| Formula | Space group | System | Method | Result |
|---|---|---|---|---|
| orthorhombic Ta16Al7CuO48 | Cmmm, #65 | - | HSE06 hybrid DFT | computed energy band gap 1.0 eV |
| tetragonal Ga2MgTe4 | I-4, #82 | - | r2SCAN meta-GGA | net magnetic moment μ 0.0 μB per atom |
| triclinic Ti11Hf31Bi2O88 | P1, #1 | - | HSE06 hybrid DFT | computed energy band gap 2.1 eV |
| Ti2Fe2CoGa | P-3m1 | - | r2SCAN meta-GGA | bulk modulus B 210 GPa |
| tetragonal Zr3As | P4_2/n, #86 | (100) face | r2SCAN meta-GGA | workfunction 3.4 eV |
| KBeN | Cmce | (100) surface | r2SCAN meta-GGA | workfunction 1.7 eV |
| trigonal Hg2Ta3Zr2C4 | P-3m1, #164 | - | r2SCAN meta-GGA | E_form -0.7 eV per atom |
| triclinic Al7BeMgLi3Sb4Te8 | P1, #1 | - | the study of doping limits (r²SCAN+rVV10, against HSE06's band edges) | p-type doping limit relative to the valence band maximum 0.73 eV; n-type doping limit (E_CBM − EF) 0.80 eV; lower of the two doping limits, each measured into the gap from its band edge 0.73 eV |
| monoclinic V4BaO10 | C2/m, #12 | - | r2SCAN meta-GGA | E_form -2.7 eV per atom |
| orthorhombic TiGeSi | Fdd2, #43 | (010) face | r2SCAN meta-GGA | surface energy γ 1.9 J/m2 |
| hexagonal Ta4SrO11 | P6_322, #182 | - | r2SCAN meta-GGA | net magnetic moment μ 0.0 μB per atom |
| monoclinic TiAc2O5 | P2_1/c, #14 | - | r2SCAN meta-GGA | E_form -3.6 eV per atom |